{"compound": "Ca1 Rh2 Sr1 Zn1", "space_group": "Imm2, No. 44", "method": "AM05", "density of states within about 0.2 eV of the Fermi level [states/eV per atom]": 0.587}
{"compound": "Ge1 Ir1 V6", "space_group": "Pm-3, No. 200", "method": "r2SCAN-L", "density of states within about 0.2 eV of the Fermi level [states/eV per atom]": 1.056}
{"compound": "Al1 As1 Bi4 Ga4", "space_group": "R3m, No. 160", "system": "at the lattice parameters of Ga4AlAsSb4", "method": "SOGGA", "density of states within about 0.2 eV of the Fermi level [states/eV per atom]": 0.074}
{"compound": "Ba1 Co1 La1 Se4", "space_group": "I4mm, No. 107", "method": "mBEEF", "density of states within about 0.2 eV of the Fermi level [states/eV per atom]": 0.276}
{"compound": "SrRhNi", "space_group": "Imma", "method": "HSE06 hybrid DFT", "density of states within about 0.2 eV of the Fermi level [states/eV per atom]": 0.506}
{"compound": "Ir1 Mg4 Rh3", "space_group": "R-3m, No. 166", "method": "BEEF-vdW", "density of states within about 0.2 eV of the Fermi level [states/eV per atom]": 0.704}
{"compound": "Ag1 Ga1 Pt2", "space_group": "P4/mmm, No. 123", "method": "AM05", "density of states within about 0.2 eV of the Fermi level [states/eV per atom]": 0.228, "mean Fermi velocity [10⁵ m/s]": 10.56}
{"compound": "Mg1 Sn1 V1", "space_group": "P4/nmm, No. 129", "system": "at p = 4 GPa", "method": "HSE12s+SOC", "density of states within about 0.2 eV of the Fermi level [states/eV per atom]": 0.383}
{"compound": "Ca1 In1 Mg1", "space_group": "P4/nmm, No. 129", "system": "at p = 2 GPa", "method": "HSE06 hybrid DFT", "density of states within about 0.2 eV of the Fermi level [states/eV per atom]": 0.411}
{"compound": "Pb1 S4 Te1 Zn4", "space_group": "R3m, No. 160", "method": "r2SCAN+rVV10", "density of states within about 0.2 eV of the Fermi level [states/eV per atom]": 0.141}
{"compound": "hexagonal Pd2Ge", "space_group": "P-62m, No. 189", "method": "DFT-LDA", "density of states within about 0.2 eV of the Fermi level [states/eV per atom]": 0.251}
{"compound": "NbMo5PtIr", "space_group": "Pmm2", "method": "r2SCAN meta-GGA", "density of states within about 0.2 eV of the Fermi level [states/eV per atom]": 1.127}
{"compound": "Ba2 Cr1 O4", "space_group": "I4/mmm, No. 139", "method": "MN15-L", "density of states within about 0.2 eV of the Fermi level [states/eV per atom]": 0.486, "spin polarisation near the Fermi level [%]": 100, "largest spin moment on one atom [μB]": 2.379}
{"compound": "LiRh2In", "space_group": "Fm-3m", "method": "r2SCAN meta-GGA", "density of states within about 0.2 eV of the Fermi level [states/eV per atom]": 0.608, "mean Fermi velocity [10⁵ m/s]": 5.991}
{"compound": "Ni2AuSn2", "space_group": "P3m1", "method": "mBEEF", "density of states within about 0.2 eV of the Fermi level [states/eV per atom]": 0.383}
{"compound": "Cu1 Ge1 Ti2", "space_group": "P4/mmm, No. 123", "system": "+1% isotropic strain within the (001) plane", "method": "optB88-vdW", "density of states within about 0.2 eV of the Fermi level [states/eV per atom]": 1.007, "mean Fermi velocity [10⁵ m/s]": 2.403, "energy relative to the unstrained cell [meV/atom]": 0.926, "mean in-plane stress, positive in tension [GPa]": 1.038}
{"compound": "Rh5 Ti1", "space_group": "Cmmm, No. 65", "system": "under uniaxial strain of +1% in the [001] direction", "method": "WC", "density of states within about 0.2 eV of the Fermi level [states/eV per atom]": 1.100}
{"compound": "Ge1 Pt1 W1", "space_group": "P4/nmm, No. 129", "method": "LAK", "density of states within about 0.2 eV of the Fermi level [states/eV per atom]": 0.608}
{"compound": "CsRb3K2As2", "space_group": "P3m1", "method": "DFT-LDA", "density of states within about 0.2 eV of the Fermi level [states/eV per atom]": 0.620}
{"compound": "MgTa2Sn", "space_group": "P4/mmm", "method": "DFT (PBEsol)", "density of states within about 0.2 eV of the Fermi level [states/eV per atom]": 0.404, "mean Fermi velocity [10⁵ m/s]": 4.601, "elastic constant C11 [GPa]": 166.7, "elastic constant C12 [GPa]": 176.2, "elastic constant C13 [GPa]": 86.31, "elastic constant C33 [GPa]": 216.2}
{"compound": "Mg1 N1 Sc1 Zr2", "space_group": "P4/mmm, No. 123", "system": "+1.6% isotropic strain within the (001) plane", "method": "HISS", "density of states within about 0.2 eV of the Fermi level [states/eV per atom]": 0.375, "energy relative to the unstrained cell [meV/atom]": 8.570, "mean in-plane stress, positive in tension [GPa]": 4.518}
{"compound": "PtBiTe", "space_group": "Pmn21", "system": "+1.6% uniaxial strain along [001]", "method": "MVS", "density of states within about 0.2 eV of the Fermi level [states/eV per atom]": 0.533}
{"compound": "ZnZr3", "space_group": "Cmcm", "method": "DFT (PBEsol)", "density of states within about 0.2 eV of the Fermi level [states/eV per atom]": 1.307}
{"compound": "O1 V2", "space_group": "P-3m1, No. 164", "method": "MS-B86bl", "density of states within about 0.2 eV of the Fermi level [states/eV per atom]": 0.650, "mean Fermi velocity [10⁵ m/s]": 2.602}
{"compound": "Au1 In1 Sc2", "space_group": "P4/mmm, No. 123", "system": "at p = 1 GPa", "method": "DFT-LDA", "density of states within about 0.2 eV of the Fermi level [states/eV per atom]": 0.785}
{"compound": "Au1 Ba1 Ga2 Mg1", "space_group": "Imm2, No. 44", "method": "vdW-DF2", "density of states within about 0.2 eV of the Fermi level [states/eV per atom]": 0.549}
{"compound": "Ca1 Pd2 Sn1", "space_group": "P4/mmm, No. 123", "method": "vdW-DF3-opt2", "density of states within about 0.2 eV of the Fermi level [states/eV per atom]": 0.373, "mean Fermi velocity [10⁵ m/s]": 6.766}
{"compound": "Hf2GaPb3", "space_group": "P-4m2", "system": "at 3 GPa", "method": "r2SCAN meta-GGA", "density of states within about 0.2 eV of the Fermi level [states/eV per atom]": 0.572}
{"compound": "HfTe2", "space_group": "P63mc", "system": "+2% biaxial strain in the (0001) plane, other dimensions held", "method": "rev-vdW-DF2", "density of states within about 0.2 eV of the Fermi level [states/eV per atom]": 0.272, "energy relative to the unstrained cell [meV/atom]": 5.855, "mean in-plane stress, positive in tension [GPa]": 1.628}
{"compound": "AuBiTe2", "space_group": "R-3m", "system": "on the lattice of InBiTe2", "method": "LDA (VWN)", "density of states within about 0.2 eV of the Fermi level [states/eV per atom]": 0.489, "mean Fermi velocity [10⁵ m/s]": 6.380}
{"compound": "Li1 Ni4 Sb1", "space_group": "C2/m, No. 12", "method": "SOGGA11", "density of states within about 0.2 eV of the Fermi level [states/eV per atom]": 0.955}
{"compound": "Mg2 Sc1 Sn1", "space_group": "P4/mmm, No. 123", "system": "at p = 4 GPa", "method": "WC", "density of states within about 0.2 eV of the Fermi level [states/eV per atom]": 0.368, "mean Fermi velocity [10⁵ m/s]": 6.398}